| crystal | symmetry | system | method | result |
|---|---|---|---|---|
| Ag2Cd | I4/mmm, No. 139 | - | WC | near-Fermi-level density of states (DOS, window half-width ≈ 0.2 eV) 0.285 states/eV per atom |
| CuLaNdO4 | I4mm, No. 107 | -0.8% uniaxial strain along [110] | MACE-MPA-0 (machine-learned potential) | E_strained − E_unstrained 0.679 meV per atom; uniaxial tensile stress (negative in compression) -1.907 GPa |
| PbCdSe2 | R-3m | - | PET-OMAD-S (machine-learned potential) | softest optical mode frequency at q = 0 (negative if unstable) 62.47 cm-1 |
| ordered In0.2Sc0.8N | I4/m, No. 87 | - | PET-OMat-S (machine-learned potential) | softest optical mode frequency at q = 0 (negative if unstable) 165.8 cm-1 |